Computed values

* Mg5Rh6Bi in Cmmm, (010) surface, 13.2 Å film: r²SCAN+SOC density of states within about 0.2 eV of the Fermi energy 0.423 states/eV per atom
* trigonal Ti2MnTe6 (titanium manganese telluride) in P-3m1, neutral missing Te atom (VTe) (site 1 of 3), periodic cell with 36 atoms: PBEsol+DMFT largest screened d-shell local moment in the paramagnetic phase 3.512 Bohr magnetons, maximum equal-time d-shell moment 3.666 Bohr magnetons
* rhombohedral Sr-Ir-Zn-Sn compound SrIrZnSn in R3m: MACE-MPA-0 (machine-learned potential) bulk modulus B 57 GPa
* rhombohedral WSTe in R3m, 2D slab, 1 layer thick: HISS (remark: doubtful) E_vac − E_VBM 6.38 eV
* CuClI in P-1, (100) surface, 12.1 Å film: r²SCAN+D4+SOC density of states within about 0.2 eV of the Fermi energy 0.890 states/eV per atom
* tetragonal Ta-Rh-Ga compound TaRh5Ga4 in P4/mmm, (110) slab, 6.2-Å-thick slab: GGA-PBEsol WF 4.71 eV
* monoclinic Te3As4 in C2/m: r²SCAN+D3(BJ) density of states within about 0.4 eV of the Fermi energy 0.149 states/eV per atom
* tetragonal ordered InP0.2As0.8 in I4/mmm, (110) slab, 11.2-Å-thick slab: r²SCAN surface energy σ 0.36 J/m2
* Sb3Te2 in R-3m, (10-11) surface, 10.9 Å film: vdW-DF-C09 (remark: doubtful: it includes the strain energy of another functional's geometry) surface energy σ 0.56 J/m2
* orthorhombic TaTi3Si2Ge2 in Pmm2, neutral Ta-on-Ge antisite defect (TaGe) (site 1 of 2), periodic cell with 32 atoms: vdW-DF-cx density of states within about 0.4 eV of the Fermi energy 0.654 states/eV per atom
* monoclinic Hf2Ti2N3 (hafnium titanium nitride) in C2/m, (001) slab, 15.2-Å-thick slab: r²SCAN calculated band gap Eg 0.00 eV
* monoclinic PdF5 (palladium fluoride) in C2/c, neutral missing F atom (VF) (site 3 of 3), Pd-rich environment, 36 atoms per supercell: r²SCAN+rVV10 defect formation energy -0.11 eV
* trigonal Pb2GeBr6 in P-31m: HSE effective mass of electrons 0.39 m_0
* monoclinic Cd3Zn3Se5Te in Cm, neutral missing Se atom (VSe) (site 5 of 5), 36-atom supercell, elemental reference states: r²SCAN+rVV10 (remark: doubtful: it includes the strain energy of another functional's geometry) defect formation energy 2.83 eV
* monoclinic LaY5Sb6 (lanthanum yttrium antimonide) in C2/m: r²SCAN average distance d_avg from Sb to the 6 nearest atoms 3.137 Å
* chalcopyrite silver gallium sulfide, substitutional In impurity at the Ga site (InGa), 10% In substitution: HSE a 5.783 Å, c-axis length 10.55 Å, mean distance between the dopant and its 4 nearest neighbours 2.462 Å, volume change per atom 1.317 %
* tetragonal ordered Rb0.8K0.2F in I4/mmm: SevenNet-l3i5+D3(BJ) (machine-learned potential) modulus of rigidity (Hill average) 14.69 GPa, polycrystalline Young's modulus (Hill) 37.26 GPa, second-order elastic constant C11 45.16 GPa, second-order elastic constant C12 24.26 GPa, second-order elastic constant C13 10.77 GPa, second-order elastic constant C33 58.67 GPa
* orthorhombic Y5Ni2Te (yttrium nickel telluride) in Fmmm: GGA-PBEsol a 10.69 Å, cell parameter along the b axis 10.69 Å, c-axis length 13.18 Å
* tetragonal Ti-Nb-Cu compound TiNb2Cu12 in I4/m: HSE (remark: doubtful: it includes the strain energy of another functional's geometry) ΔH_mix relative to NbCu4 (I4/m) and TiCu4 (I4/m) 4.826 meV/atom
* tetragonal Sc-Zr-Co compound Sc2ZrCo3 in P4/mmm: HSEsol net magnetization 0.21 μB/atom
* monoclinic LiTiSi2O6 in C2/c: PBEsol+DMFT largest screened d-shell local moment in the paramagnetic phase 0.929 Bohr magnetons, maximum equal-time d-shell moment 1.327 Bohr magnetons
* tetragonal Mg-Hf-In compound MgHf2In3 in P4/mmm, substitutional Hg impurity at the In site (HgIn) (next to 4 Hf, 4 In and 4 Mg), 16.7% Hg substitution: LAK density of states within about 0.4 eV of the Fermi energy 0.458 states/eV per atom
* Fe-Pd-Ag compound Fe2Pd6Ag, thin (001)-oriented layer, thickness ≈ 8 Å, indices referred to the ordered cell, Ni substituted for the outermost Fe: r²SCAN net magnetization 0.45 μB/atom
* Sc2Ir6B in Fm-3m, (111) surface, 18.4 Å film: GGA-PBEsol density of states within about 0.2 eV of the Fermi energy 0.672 states/eV per atom